* BaIn₃Zn (I4̄m2): PBEsol atomic volume 27.0 Å^3/atom
* F₆MgSn (P312): RPA@r²SCAN heat of formation -3.09 eV per atom